First-principles data

formula; system; theory; remark; result
Σ5 (001) twist grain boundary in CsCl-type NiAl; -; RPBE; not checked against measurements; separation work 3.17 J/m²
bcc Mo(110) / 7.5 Cl atoms per nm² / CsCl-type NiAl(110) junction; from bottom to top, interface supercell of 9:6 surface cells, strain no more than 2.5%, close-packed rows 16° off those of the crystal before; GGA-PBEsol; "the same calculation in r2SCAN missed its lab check; an idealized interface"; W_sep (weakest cleavage plane) 0.44 J/m²
Σ19 (532)[1̄11] STGB in fcc Rh; -; GGA-PBEsol; not checked against measurements; separation work 4.25 J/m²
Σ49 (9-14)[11-2] symmetric tilt grain boundary in bcc W; -; GGA-PBEsol; not checked against measurements; separation work 5.27 J/m²
Σ7 (111) twist grain boundary in rock-salt MgO; -; GGA-PBEsol; not checked against measurements; separation work 3.91 J/m²
Σ41 (540)[001] symmetric tilt grain boundary in fcc Ag; -; GGA-PBEsol; "not checked against measurements; a lower structure may exist; may depend on the cell's size"; separation work 2.07 J/m²
(311) twin boundary in C11b-structured MoSi₂; -; r²SCAN; not checked against measurements; separation work 2.84 J/m²
the Σ35 (513)[11-2] symmetric tilt grain boundary in fcc Au; -; r²SCAN; not checked against measurements; separation work 1.77 J/m²